DFT results

ScInZr4N6 in C2/m
functional: HSE06
volume: 11.9 Å³/atom

Cd₄MgTe₅ in #119
functional: PET-OMAD-S (machine-learned potential)
volume: 34.1 Å³/atom